Calculations on La solute in Ni2Al3 in #164 (chemical-potential range limited by precipitation of the pure elements or by vacancies forming spontaneously, without other compounds as competing phases) with PBEsol on r²SCAN geometries (remark: the same calculation in r2SCAN missed its lab check; this route is in doubt) yield an activation energy for Ni-vacancy-mediated diffusion at equilibrium under Ni-rich conditions, referenced to the most stable site of 5.56 eV, an equilibrium activation energy for diffusion by the Al vacancy mechanism, relative to its most stable site (Ni-rich limit) of 1.84 eV, an equilibrium activation energy for diffusion by the Ni vacancy mechanism, relative to its most stable site (Al-rich limit) of 2.45 eV and an activation energy for Al-vacancy-mediated diffusion at equilibrium under Al-rich conditions, referenced to the most stable site of 3.91 eV.